Compound	Space group	Case	Functional	Remark	Result
Mg2Zn3S2Te3	R3m	(11-20) surface, 8.4 Å film	HSE	-	calculated direct gap Eg,dir 2.951 eV
Cl6 Nb1 Rb2	Fm-3m, #225	vanadium incorporated on the Nb sublattice, 1/4 substitution	OFR2	doubtful: a missing or small moment may come from starting with too little spin, or none	density of states N(E) averaged over approximately EF ± 0.4 eV 0.553 states/eV per atom; spin polarization near the Fermi level 20.24 %; total spin magnetic moment of the cell 2.113 Bohr magnetons
Al1 Pd2 Zr3	P4/mmm, #123	Y incorporated on the Zr sublattice (next to 4 Al, 4 Pd and 4 Zr), 1/12 substitution	DFT-LDA	-	density of states N(E) averaged over approximately EF ± 0.4 eV 0.923 states/eV per atom
SrAu2SiSe4	I222	-	r2SCAN+D4	-	mh* (harmonic average over directions) 0.482 m₀
Hf4ZrTiN6	P3	neutral Hf vacancy (site 1 of 2), 36-atom cell, from the pure elements	r2SCAN+SOC	doubtful: it includes the strain energy of another functional's geometry	formation energy 3.52 eV
FrAgSnF6	P312	-	HSE	-	elastic stiffness c44 7.87 GPa; isotropic Poisson ratio (VRH) 0.349; longitudinal wave speed cL in a polycrystal 2.459 km s⁻¹; S-wave velocity of the polycrystalline material 1.184 km s⁻¹; Debye temperature from elastic constants 139.1 K
ordered Rb0.5Li0.5Cl	P4/nmm, #129	(100) surface plane, film thickness 4.7 Å	PET-MAD-S 1.6 (machine-learned potential)	-	surface energy per unit area 0.21 J/m^2
Al5 La1 Ni2	Immm, #71	(010) surface plane, film thickness 17.5 Å	r²SCAN	-	density of states N(E) averaged over approximately EF ± 0.2 eV 0.381 states/eV per atom
C1 Cr2 N3 W2	P-6m2, #187	B incorporated on the C sublattice, 1/4 substitution	MS0	-	density of states N(E) averaged over approximately EF ± 0.4 eV 0.518 states/eV per atom
C3 O1 Sc8	R-3m, #166	Ta incorporated on the Sc sublattice (next to 3 C), 1/16 substitution	HSE	-	density of states N(E) averaged over approximately EF ± 0.4 eV 0.448 states/eV per atom
Fe4CoGe2	R-3m	-	HSE	-	density of states N(E) averaged over approximately EF ± 0.4 eV 0.257 states/eV per atom; spin polarization near the Fermi level -18.15 %; largest atomic spin magnetic moment 3.067 Bohr magnetons
GaSiO3	P-31m	-	MACE-MPA-0 (machine-learned potential)	-	formation energy per atom -2.18 eV/atom
Ru2RhAl3	P4/mmm	Au substituting for Rh, 1 in 4	r²SCAN	-	density of states N(E) averaged over approximately EF ± 0.4 eV 0.483 states/eV per atom
Na1 P1 Rb2	P6_3/mmc, #194	(10-10) surface plane, film thickness 9.1 Å	r²SCAN	-	average nearest-neighbor distance 2.992 angstrom; separation of the film's two opposite outermost atomic planes 8.850 angstrom; shortest interatomic distance d_min 2.661 angstrom
Nb3 Ti4	I4/mmm, #139	(001) surface plane, film thickness 11.1 Å	r²SCAN	-	work function φ 3.69 eV
RhPdCu6	P4/mmm	neutral Rh-on-Cu antisite (next to 8 Cu, 2 Pd and 2 Rh), 32-atom cell, from the pure elements	HSE	doubtful: it includes the strain energy of another functional's geometry	formation energy 0.63 eV